{"formula": "MgHg2Te3", "sg": "Cc", "xc": "r2SCAN+D3(BJ)", "calculated band gap Eg [eV]": 0.70}
{"formula": "Mg₃ZrCu₄ intermetallic", "sg": "R3̄m", "case": "Mo(Zr), 1-in-4 replacement", "xc": "DFT-PBEsol", "substitution energy E_sub [eV]": 1.59}
{"formula": "Li₂MgSSe₃Si", "sg": "Cm", "xc": "PET-OMat-S (machine-learned potential)", "bulk modulus K [GPa]": 37}
{"formula": "M-fergusonite LuNbO₄", "case": "(010) slab, thickness t = 16.2 Å", "xc": "DFT (r2SCAN)", "surface energy per unit area [J/m2]": 1.35}
{"formula": "Mn₂CoAl intermetallic", "sg": "F4̄3m", "case": "Cu(Co), 25% Cu doping", "xc": "SCAN", "total spin magnetic moment of the cell [μ_B]": 34, "highest spin magnetic moment among all atomic sites [μ_B]": 3.801}
{"formula": "Ta2MoAlN2", "sg": "P21/m", "case": "W substituting for Ta (site 1 of 2), 1 in 8", "xc": "HISS", "density of states within about 0.4 eV of the Fermi energy [states/eV per atom]": 0.260}
{"formula": "RuRh₂ intermetallic", "sg": "P3̄m1", "case": "(112̄0) slab, thickness t = 5.3 Å", "xc": "DFT (r2SCAN)", "work function φ [eV]": 4.69}
{"formula": "BaCaPt", "sg": "P4/nmm", "case": "(001) surface, 16.1 Å film", "xc": "hybrid DFT (HSE06)", "density of states within about 0.2 eV of the Fermi energy [states/eV per atom]": 0.310}
{"formula": "SeSr₃Te₂", "sg": "Immm", "xc": "DFT-PBEsol", "transverse sound velocity vt of the polycrystalline aggregate [km/s]": 2.213, "ΘD (elastic) [K]": 225.8}
{"formula": "Co4Cu3", "sg": "R-3m", "case": "(11-20) surface, 6.2 Å film", "xc": "MEAM (force field)", "surface energy per unit area [J/m2]": 1.80}
{"formula": "ZrTiPt2Pd4", "sg": "P4/mmm", "xc": "EAM (force field)", "ZrPtPd₂–TiPtPd₂ mixing energy (P4/mmm endmembers as reference) [meV/atom]": -10.14}
{"formula": "cesium thallium oxide (CsTlO₂)", "sg": "R3̄m", "case": "(112̄0) slab, thickness t = 5.3 Å", "xc": "revTPSS", "remark": "doubtful: it includes the strain energy of another functional's geometry", "surface energy per unit area [J/m2]": 0.28}